Simulation summary

non-crystalline La₂Hf₂O₇, reaction Hf-O + H2 → Hf-H + H-O of one molecule with one Hf-O bond, at one 2.15 Å bond picked for a low transition state and for a low product, with the attacked Hf bonded to 6 O, and the leaving O to 2 Hf and 2 La at angles of 90°, 123° and 126° to the bond, with the molecule beside it, before it reacts | r²SCAN+rVV10 (remark: a learned potential made the glass; other bonds change too) | net atomic charge on the attacked Hf (Bader) 2.50 e | net atomic charge of the leaving O from Bader analysis -1.35 e | atoms-in-molecules (AIM) net charge of the molecule's attacking hydrogen -0.02 e | Bader charge on the transferred H atom -0.02 e
amorphous In2O3, In atom (bonded to 5 O; 2.84 Å from the defect) at interstitial H (charge +1; as a hydroxyl; nearest metals In at 2.4 Å, In at 2.7 Å, In at 2.7 Å, In at 2.8 Å and In at 2.8 Å) | DFT-r2SCAN (remark: such values missed their lab check, which had only other elements; a learned potential made the glass) | ¹¹⁵In quadrupolar coupling constant C_Q 184 MHz | electric field gradient asymmetry parameter 0.38
gaseous Ge(GeH3)Cl3, name: trichloro(germyl)germane | binary-encounter-Bethe (BEB) theory on G0W0 levels//ωB97X-D3(BJ) (remark: not checked against measurements) | electron-impact ionisation rate coefficient for Maxwellian electrons at kT = 2 eV 3.4e-16 m³/s | electron-impact ionisation rate coefficient for Maxwellian electrons at kT = 3 eV 3.4e-15 m³/s | electron-impact ionisation rate coefficient for Maxwellian electrons at kT = 5 eV 2.5e-14 m³/s | electron-impact ionisation rate coefficient for Maxwellian electrons at kT = 10 eV 1.3e-13 m³/s
non-crystalline In–Ga–Zn oxide with [In]:[Ga]:[Zn] = 3:1:2, Ga atom (neighbours O at 1.85, 1.94, 1.97, 1.99 and 2.04 Å; nearest metal Ga at 2.84 Å; 4.25 Å from the defect) at an O vacancy with one H 3.6 Å away (charge 0; as H on metal; the missing O was bonded to 3 In and 1 Ga; the metals nearest to the vacant site are Zn at 1.7 Å, Ga at 1.8 Å, In at 2.5 Å, Zn at 2.9 Å and Zn at 3.5 Å) | DFT-r2SCAN (remark: not checked against measurements; a learned potential made the glass; this method's Ga and In couplings were 30 to 70% too small in two measured radicals; the isotropic part lacks core polarization; this form is never the stable one in HSE06) | Ga-69 isotropic HFCC 51.9 MHz | ⁶⁹Ga principal HFCC (smallest in magnitude) 50.0 MHz | intermediate-magnitude ⁶⁹Ga A-tensor principal component 50.4 MHz | ⁶⁹Ga hyperfine principal value (largest in magnitude) 55.3 MHz